First-principles data

tetragonal Mg2CdZnSe4 (I-42m, No. 121) by DD-r2SCANH with spin-orbit coupling -> smallest vertical gap relative to the band gap Eg, both from DD-r2SCANH 0.00 eV
hexagonal ordered Cd0.8Zn0.2S (P63mc, No. 186) by DD-r2SCANH with spin-orbit coupling -> smallest vertical gap relative to the band gap Eg, both from DD-r2SCANH 0.00 eV
monoclinic CsYW2O8 (C2/c, No. 15) by DD-r2SCANH with spin-orbit coupling -> smallest vertical gap relative to the band gap Eg, both from DD-r2SCANH 0.00 eV
orthorhombic Mg2Zn3SeS4 (Imm2, No. 44) by DD-r2SCANH with spin-orbit coupling -> smallest vertical gap relative to the band gap Eg, both from DD-r2SCANH 0.00 eV
calcite-type GaBO3 (R-3c, No. 167) by DD-r2SCANH with spin-orbit coupling -> smallest vertical gap relative to the band gap Eg, both from DD-r2SCANH 0.00 eV
cristobalite SiO2 (P41212, No. 92) by DD-r2SCANH -> smallest vertical gap relative to the band gap Eg, both from DD-r2SCANH 0.00 eV
Sr4HfO6 (R-3c) by DD-r2SCANH with spin-orbit coupling -> smallest vertical gap relative to the band gap Eg, both from DD-r2SCANH 0.00 eV
cubic spinel ZnAl2S4 by DD-r2SCANH with spin-orbit coupling -> smallest vertical gap relative to the band gap Eg, both from DD-r2SCANH 0.00 eV
rhombohedral ordered Hg0.2Cd0.8S (R3m, No. 160) by DD-r2SCANH with spin-orbit coupling -> smallest vertical gap relative to the band gap Eg, both from DD-r2SCANH 0.00 eV
LuCuW2O8 (P2/c) by DD-r2SCANH with spin-orbit coupling -> smallest vertical gap relative to the band gap Eg, both from DD-r2SCANH 0.14 eV
scheelite LuVO4 by DD-r2SCANH with spin-orbit coupling -> smallest vertical gap relative to the band gap Eg, both from DD-r2SCANH 0.00 eV
trigonal Li3HoP2 (P-3m1, No. 164) by DD-r2SCANH (remark: 4f levels left out) -> smallest vertical gap relative to the band gap Eg, both from DD-r2SCANH 1.02 eV
orthorhombic ZnGeAsP (I212121, No. 24) by DD-r2SCANH with spin-orbit coupling -> smallest vertical gap relative to the band gap Eg, both from DD-r2SCANH 0.06 eV
monoclinic LaSbS3 (P21/c, No. 14) by DD-r2SCANH with spin-orbit coupling -> smallest vertical gap relative to the band gap Eg, both from DD-r2SCANH 0.06 eV
monoclinic Cu2MgSiSeS3 (Cm, No. 8) by DD-r2SCANH with spin-orbit coupling -> smallest vertical gap relative to the band gap Eg, both from DD-r2SCANH 0.00 eV
CaAlB3O7 (Cmme) by DD-r2SCANH -> smallest vertical gap relative to the band gap Eg, both from DD-r2SCANH 0.00 eV
triclinic RbSbF5 (P1, No. 1) by DD-r2SCANH with spin-orbit coupling -> smallest vertical gap relative to the band gap Eg, both from DD-r2SCANH 0.72 eV
triclinic Rb2AgAsS4 (P-1, No. 2) by DD-r2SCANH with spin-orbit coupling -> smallest vertical gap relative to the band gap Eg, both from DD-r2SCANH 0.05 eV
trigonal BaCu2GeS4 (P3121, No. 152) by DD-r2SCANH with spin-orbit coupling -> smallest vertical gap relative to the band gap Eg, both from DD-r2SCANH 0.01 eV
tetragonal NbVO5 (P4/nmm, No. 129) by DD-r2SCANH with spin-orbit coupling -> smallest vertical gap relative to the band gap Eg, both from DD-r2SCANH 0.00 eV
cubic CsAlO2 (Fd-3m, No. 227) by DD-r2SCANH with spin-orbit coupling -> smallest vertical gap relative to the band gap Eg, both from DD-r2SCANH 0.00 eV
Ag3AsSe3 (R3c) by DD-r2SCANH with spin-orbit coupling -> smallest vertical gap relative to the band gap Eg, both from DD-r2SCANH 0.48 eV
CsScO2 (Fd-3m) by DD-r2SCANH with spin-orbit coupling -> smallest vertical gap relative to the band gap Eg, both from DD-r2SCANH 0.00 eV
CaWO4 (P2/c) by DD-r2SCANH with spin-orbit coupling -> smallest vertical gap relative to the band gap Eg, both from DD-r2SCANH 0.18 eV